Computed values

crystal & space group & system & functional & remark & result \\
\hline
Li2ZnSn & Fm-3m & electrons & r2SCAN+SOC & The undoped crystal's own electrons and holes change the coefficient by 10 μV/K or more up to 10²¹ per cm³ at 300 K, up to 10²¹ at 600 K and up to 10²¹ at 900 K, and the second set's often at heavier doping and lower temperature too. Those values, of which some even have their sign reversed, hang on the overlap, and on giving electrons and holes the same relaxation time. r2SCAN can close a real gap. HSE06 gives these bands no gap & thermoelectric power (TEP) at 900 K with doping of 1e+18 per cubic centimetre 7 μV K⁻¹; thermoelectric power (TEP) at 900 K with doping of 1e+19 per cubic centimetre 7 μV K⁻¹; thermoelectric power (TEP) at 900 K with doping of 1e+20 per cubic centimetre 7 μV K⁻¹; thermoelectric power (TEP) at 900 K with doping of 1e+21 per cubic centimetre 6 μV K⁻¹ \\
ErVO4 (erbium vanadium oxide) & No. 141 & - & r2SCAN meta-GGA & - & single-axis rms displacement u_rms (Er, 298 K) 0.067 Å; single-axis rms displacement u_rms (V, 298 K) 0.065 Å; single-axis rms displacement u_rms (O, 298 K) 0.094 Å \\